Calculated properties

When potassium lanthanum sulfide (KLaS2) (No. 166) (+3% (0001) biaxial strain) is calculated with PET-OMAD-S (machine-learned potential), the min. optical phonon freq. at Γ (imag. as negative) is 79.96 cm^-1, the direction-averaged lattice contribution to the thermal conductivity at 300 K is 1.395 W/m·K, the 300 K lattice thermal conductivity (LTC) transverse to the c axis is 1.482 W/m·K, the phonon thermal conductivity along the c-axis at 300 K is 1.220 W/m·K and the average lattice thermal conductivity of the isotopically pure crystal at 300 K is 1.397 W/m·K.
We ran EAM (force field) on gamma titanium aluminide and found that its average volume per atom is 16.7 Å3/atom.
When GaBAs2 (No. 115) (ε_biax = +2.4% in the (001) plane, all other strains zero) is calculated with HSE, the theoretical direct band gap is 1.360 eV.
When Sr4S3O (No. 221) is calculated with LDA (remark: doubtful: the cell and its end members may not have kept one structure), the formation energy referenced to the Fm-3m phases of SrO and SrS is 177.3 meV per atom.